compound	space group	case	method	remark	³¹P Fermi contact hyperfine constant [MHz]	dipolar ³¹P hyperfine coupling T (A∥ = A_iso + 2T) [MHz]
zinc blende gallium phosphide	-	Sb on the Ga site (SbGa), charge -1, spin 1/2, about C3v symmetry, nucleus: P with 4 Ga at 2.36 to 2.37 Å, 3.85 Å from the atom with the most spin, mean of 3 alike	r²SCAN on HSE06 geometries	the isotropic part lacks core polarization	54.5	1.97
zinc blende indium phosphide	F-43m	N–O defect pair (NP–OP), charge 0, spin 1/2, about Cs symmetry, nucleus: P with 4 In at 2.55 to 2.60 Å, 4.44 Å from the atom with the most spin, mean of 2 alike	r²SCAN on HSE06 geometries	the isotropic part lacks core polarization	50.2	4.56